According to PBE0-D3(BJ), gaseous Al(CH3O)Cl2 has a dipole moment μ of 1.70 D, a HOMO energy of -8.69 eV, a computed frontier orbital energy gap of 7.55 eV, a zero-point vibrational energy (ZPVE) of 119.7 kJ/mol and an absolute entropy at 298 K and standard pressure of 363 J/(mol K).

According to PBE0-D3(BJ), gaseous ScCp2Me has an electric dipole moment of 1.61 D, a HOMO level of -6.27 eV, a computed E_LUMO − E_HOMO of 4.90 eV, a zero-point vibrational energy (ZPVE) of 531.5 kJ/mol, a S°_298 of 454 J/(mol K) and a harmonic wavenumber of the most intense infrared absorption of 807 1/cm.

According to ωB97M-V without VV10//ωB97X-D3(BJ), gaseous S(NH2)2 (name: diamidosulfur) has a μ of 3.02 D.

At the ωB97X-D3(BJ) level, gaseous Al(SiH3)F2 shows a dipole moment μ of 1.78 D.